Computed values

L12 Pt3Al, under biaxial strain of -1.6% in the (110) plane; WC; calculated electronic band gap 0.00 eV
NaBrF4 (space group I-4, tetragonal); PBEsol; effective mass of electrons 2.11 m_0